First-principles data

AuFe4Mo (F-43m), -2% isotropic strain within the (001) plane / PBEsol+DMFT / long-time d-shell moment in the paramagnet (maximum over sites) 1.088 μB / maximum instantaneous local moment of a d shell 2.035 μB / ratio of the quasiparticle effective mass to the band mass 2.586
Ag2Mn (C2/m) / PBEsol+DMFT / long-time d-shell moment in the paramagnet (maximum over sites) 3.875 μB / maximum instantaneous local moment of a d shell 3.941 μB
Cr3Si-type PtV3 / PBEsol+DMFT / long-time d-shell moment in the paramagnet (maximum over sites) 0.306 μB / maximum instantaneous local moment of a d shell 1.905 μB / ratio of the quasiparticle effective mass to the band mass 1.326
Co3Sr (R-3m), with the lattice vectors of SrCu3 / PBEsol+DMFT / long-time d-shell moment in the paramagnet (maximum over sites) 1.068 μB / maximum instantaneous local moment of a d shell 1.668 μB / ratio of the quasiparticle effective mass to the band mass 3.263
Ti3Te4 (R-3), -1% isotropic strain within the (0001) plane / PBEsol+DMFT / long-time d-shell moment in the paramagnet (maximum over sites) 0.286 μB / maximum instantaneous local moment of a d shell 1.625 μB / ratio of the quasiparticle effective mass to the band mass 1.281
Mn2O3 (R-3c) / PBEsol+DMFT / long-time d-shell moment in the paramagnet (maximum over sites) 3.570 μB / maximum instantaneous local moment of a d shell 3.753 μB
AgCuNi8 (P4/m), with the lattice vectors of Pt8CuAg / PBEsol+DMFT / long-time d-shell moment in the paramagnet (maximum over sites) 0.650 μB / maximum instantaneous local moment of a d shell 1.048 μB / ratio of the quasiparticle effective mass to the band mass 4.974
CrCoPt6 (P4mm), +2% biaxial strain in the (001) plane / PBEsol+DMFT / long-time d-shell moment in the paramagnet (maximum over sites) 3.452 μB / maximum instantaneous local moment of a d shell 3.716 μB